DFT results

delafossite CoPdO2 (R-3m, rhombohedral)
functional: r2SCAN+SOC
volume: 10.2 Å³/atom

intermetallic Sr4PtAu (P4/mmm, tetragonal)
functional: DFT-HSE06
remark: doubtful: it includes the strain energy of another functional's geometry
formation energy: -0.56 eV/atom

intermetallic Co3PdMn4 (Im-3m, cubic)
functional: DFT-PBEsol
density of states within about 0.2 eV of the Fermi level: 0.775 states/eV per atom
spin polarisation near the Fermi level: 70.02 %
shear modulus (Hill average): 96.04 GPa
Young's modulus (Hill average): 247.8 GPa
elastic constant C11: 287.3 GPa
elastic constant C12: 151.4 GPa

ordered Cd0.125Hg0.125Zn0.75Se (P3m1, trigonal)
functional: DFT-HSE06
computed band gap: 1.25 eV

titanium platinum silicide Ti2PtSi2 (Immm, orthorhombic)
functional: HSEsol
volume: 14.5 Å³/atom

ordered In1.5Ga0.5Te3 (R3, rhombohedral)
functional: r2SCAN+D3(BJ)-ATM
volume: 31.1 Å³/atom

Cd2ZnSe2Te (I-4m2)
functional: DFT (LDA)
lowest optical phonon at the zone centre (negative if imaginary): 36.11 cm⁻¹

ordered Cs0.5Rb0.5PbCl3 (Pmn21, orthorhombic), using the CsRbPb2Br6 cell parameters
functional: DSH
computed smallest direct gap: 5.985 eV